Computed values

Calculations on the gas-phase reaction BiH2(NH2) → BiH2 + NH2 with PBE0-D3(BJ) yield a Bi-L bond length in the reactant (L = leaving ligand, bound through N) of 2.148 Å, a Wiberg-Mayer bond order to the leaving group (total) of 0.91, a relaxed force constant of the breaking bond of 210 N/m, a net Bader charge on the leaving group in the reactant of -0.46 e and an electronic dissociation energy to unrelaxed fragments of 236 kJ mol⁻¹. Calculations on the gas-phase reaction BiMe2(NiPr2) → BiMe2 + NiPr2 with PBE0-D3(BJ) yield a Bi-L bond length in the reactant (L = leaving ligand, bound through N) of 2.138 Å, a Wiberg-Mayer bond order to the leaving group (total) of 0.84, a relaxed force constant of the breaking bond of 211 N/m, a net Bader charge on the leaving group in the reactant of -0.49 e and an electronic dissociation energy to unrelaxed fragments of 202 kJ mol⁻¹. Calculations on the gas-phase reaction Bi(NMe2)2 → Bi(NMe2) + NMe2 with PBE0-D3(BJ) yield a Bi-L bond length in the reactant (L = leaving ligand, bound through N) of 2.128 Å, a Wiberg-Mayer bond order to the leaving group (total) of 0.91, a relaxed force constant of the breaking bond of 197 N/m, a net Bader charge on the leaving group in the reactant of -0.46 e and an electronic dissociation energy to unrelaxed fragments of 183 kJ mol⁻¹. Calculations on the gas-phase reaction BiH2(NEtMe) → BiH2 + NEtMe with PBE0-D3(BJ) yield a Bi-L bond length in the reactant (L = leaving ligand, bound through N) of 2.153 Å, a Wiberg-Mayer bond order to the leaving group (total) of 0.86, a relaxed force constant of the breaking bond of 205 N/m, a net Bader charge on the leaving group in the reactant of -0.45 e and an electronic dissociation energy to unrelaxed fragments of 180 kJ mol⁻¹.